Simulation summary

Crystal & Symmetry & Case & Method & Remark & Result \\
\hline
TaPt & Pmma & neutral Ta-site vacancy ($\mathrm{V_{Ta}}$) (site 2 of 2), 24-site supercell, μ_Ta at the Ta-rich limit & HSE & doubtful: it includes the strain energy of another functional's geometry & defect formation energy 2.67 eV \\
RbK2OsO4(100) surface & I-4m2 & film thickness 9.5 Å & HSE & - & electron affinity 3.73 eV \\
Hf$_{2}$Mn$_{3}$Fe & R$\bar{3}$m & Mg atom occupying a Mn lattice site ($\mathrm{Mg_{Mn}}$), 1 out of 12 & HSE & doubtful: it includes the strain energy of another functional's geometry & energy of substitution -0.16 eV \\
SmPdP & P6$_{3}$/mmc & (11$\bar{2}$0) facet, 4.1 Å thick film & r²SCAN & - & magnetic moment per atom 1.82 μB per atom \\
K2HOBr & P21/m & - & r²SCAN & - & average volume per atom 22.9 Å^3/atom \\
LaHBr$_{2}$ & P6$_{3}$/mmc & 2D form, 2-layer-thick film & MACE-MPA-0+D3(BJ) (machine-learned potential) & - & energy of cleavage 0.18 J/m² \\
Hf$_{5}$TaC$_{4}$N$_{2}$ & P$\bar{3}$m1 & Na atom occupying a Hf lattice site ($\mathrm{Na_{Hf}}$) (site 3 of 3), 1 out of 15 & GGA-PBEsol & - & energy of substitution 3.94 eV \\
Ge$_{8}$SSe$_{3}$Te$_{4}$ & Pm & neutral Ge-site vacancy ($\mathrm{V_{Ge}}$) (site 4 of 8), supercell of 32 atoms & HSE & - & theoretical largest energy gap near the Fermi level 0.694 eV; theoretical HOMO-LUMO gap 0.000 eV \\